{"compound": "MgAl2Ge2 (magnesium aluminum germanide)", "space_group": "P-3m1, No. 164", "method": "r²SCAN", "ρ_calc [g/cm3]": 3.79, "energy above the convex hull of competing phases [meV per atom]": -26, "cohesive energy (E_coh) [eV/atom]": 3.46, "DOS at the Fermi level [per eV per atom]": 0.09}
{"compound": "lithium imide", "space_group": "P21/m, No. 11", "method": "r2SCAN+D3", "ρ_calc [g/cm3]": 1.59, "energy above the convex hull of competing phases [meV per atom]": 20, "measured": "Li2NH (phase not stated): density = 1.48 g/cm³"}
{"compound": "Na2SO4·H2O", "space_group": "Pmn21, No. 31", "method": "GGA-PBEsol", "enthalpy of formation [eV/atom]": -1.6}
{"compound": "hydrogen cyanide", "space_group": "Imm2, No. 44", "method": "r2SCAN+D3", "atomic volume [Å^3/atom]": 13}